Simulation summary

DFT (r2SCAN) run on U2N3 (Ia-3) finished: CIELAB lightness = 60, a* value = 0.00, CIELAB b* = -7, colour coordinate C* (CIELAB) = 7